{"compound": "Cs1 F6 Rb1 Sn2", "space_group": "Amm2, orthorhombic", "method": "HSE06", "calculated smallest valence-to-conduction band gap at the same k-point [eV]": 3.882}